bare Ir(111), surface Ir atom (bonded to H and 9 Ir, and to Si of the adsorbate; 0.1 Å above the adsorbate-free surface's top heavy atom; one of 3 alike) beside the adsorbed product of the step SiH3* → SiH2* + H* (earlier: SiH4 dissociates at its bond to H), coverage 0.98 per nm² | r2SCAN ΔSCF on r2SCAN+rVV10 geometries (remark: its lab check passed, but had no case like this; one H had left the Si atom beforehand, which the equation doesn't show; the product may have lower forms) | Ir 4f7/2 core-level binding energy (CLBE, Fermi-level reference, aligned to one measured peak) 60.50 eV | ΔBE(Ir 4f7/2) vs. the substrate peak -0.31 eV | Ir 4f7/2 initial-state shift vs. the substrate line -0.49 eV | final-state contribution to the Ir 4f7/2 core-level shift relative to the substrate peak 0.18 eV